LDA predicts that a MoZnInF₆(112̄0) slab (P312) (t_film = 11.0 Å) (remark: doubtful: it includes the strain energy of another functional's geometry) has a surface energy γ of 0.72 J/m2.